Simulation summary

tetragonal ordered SrZn2Sn0.5Ge1.5 (P-4m2) by r²SCAN => orbital-resolved DOS at EF for Sr 4d (eV⁻¹ per Sr atom) 0.10, orbital-resolved DOS at EF for Zn 3d (eV⁻¹ per Zn atom) 0.008, orbital-resolved DOS at EF for Sn 5s (eV⁻¹ per Sn atom) 0.047, orbital-resolved DOS at EF for Sn 5p (eV⁻¹ per Sn atom) 0.26, orbital-resolved DOS at EF for Ge 4s (eV⁻¹ per Ge atom) 0.023, orbital-resolved DOS at EF for Ge 4p (eV⁻¹ per Ge atom) 0.26
tetragonal ordered YNi2In0.5Ga1.5 (P-4m2) by r²SCAN => orbital-resolved DOS at EF for Y 4d (eV⁻¹ per Y atom) 0.81, orbital-resolved DOS at EF for Ni 3d (eV⁻¹ per Ni atom) 0.66, orbital-resolved DOS at EF for In 5s (eV⁻¹ per In atom) 0.039, orbital-resolved DOS at EF for In 5p (eV⁻¹ per In atom) 0.59, orbital-resolved DOS at EF for Ga 4s (eV⁻¹ per Ga atom) 0.050, orbital-resolved DOS at EF for Ga 4p (eV⁻¹ per Ga atom) 0.53
orthorhombic Nb2WSi6 (C222) by r²SCAN => orbital-resolved DOS at EF for Nb 4d (eV⁻¹ per Nb atom) 0.67, orbital-resolved DOS at EF for W 5d (eV⁻¹ per W atom) 0.52, orbital-resolved DOS at EF for Si 3p (eV⁻¹ per Si atom) 0.074
tetragonal CaCo4Sn2Ge4 (I-42m) by r²SCAN => orbital-resolved DOS at EF for Ca 3d (eV⁻¹ per Ca atom) 0.15, orbital-resolved DOS at EF for Co 3d (eV⁻¹ per Co atom) 0.69, orbital-resolved DOS at EF for Sn 5s (eV⁻¹ per Sn atom) 0.015, orbital-resolved DOS at EF for Sn 5p (eV⁻¹ per Sn atom) 0.25, orbital-resolved DOS at EF for Ge 4s (eV⁻¹ per Ge atom) 0.023, orbital-resolved DOS at EF for Ge 4p (eV⁻¹ per Ge atom) 0.14